Calculated properties

1. GaAuBaGe2 (space group No. 119): GGA-PBEsol (remark: without LO-TO splitting) highest zone-center phonon frequency 199 cm-1
2. Ga3AlBa2Te8 (space group No. 111): PET-OMAD-S (machine-learned potential) shear modulus (Hill average) 13.71 GPa, Young's modulus (Hill average) 34.39 GPa, highest zone-centre vibration of the computed cell 313.6 cm⁻¹, energy of mixing from BaAl2Te4 and BaGa2Te4 in the P4/nbm structure -0.271 meV/atom, Poisson's ratio (Hill average) 0.254, longitudinal speed of sound in a polycrystal 2.772 km/s
3. Hg3CdMgS5 (space group No. 160), (10-10) biaxial strain, ε = -4.5%: r²SCAN strain normal to the (10-10) plane 5.175 %
4. Bi3GaAl2Rb3H3 (space group No. 146), +3% [1-100] uniaxial strain: GLLB-SC calculated smallest direct gap 0.669 eV
5. Pd5CoGeSi2 (space group No. 38): GGA-PBEsol density of states within about 0.2 eV of the Fermi level 0.457 states/eV per atom, shear modulus (Hill average) 47.23 GPa, Young's modulus (Hill average) 130.9 GPa, Poisson's ratio (Hill average) 0.386, longitudinal speed of sound in a polycrystal 5.122 km/s, transverse speed of sound in a polycrystal 2.207 km/s
6. PbThK2SeS3 (space group No. 6): r2SCANh+SOC calculated smallest direct gap 2.862 eV
7. In2Mg6N (space group No. 225): r2SCAN+D4 volume 19.0 Å³/atom
8. AlBrI2 (space group P-1): rVV10 (remark: without LO-TO splitting) highest zone-center phonon frequency 408 cm-1